Calculated properties

Calculations on a Ti atom (in Cl3Ti; bonded to 3 Cl, and to As of the surface) of the adsorbed product of the step TiCl4 → TiCl3* + Cl* on pristine InAs (110) facet (coverage 0.64 × 10¹⁴ cm⁻²) with r2SCAN+rVV10 (remark: the product may have lower forms) yield a shortest bond length Ti-Cl of 2.17 Å, a longest bond length Ti-Cl of 2.23 Å, a bond length Ti-As (to the surface) of 2.43 Å and a height above the adsorbate-free surface's top heavy atom of 1.5 Å.